Simulation summary

With vdW-DF2, we obtain for WOCl$_{4}$/Ru(0001), clean surface (coverage 0.99 per nm², reacted: split into WOCl3 (on Ru) and Cl (on Ru), 1 W-Cl bond opened) a shortest bond from adsorbate W to surface Ru of 2.45 Å.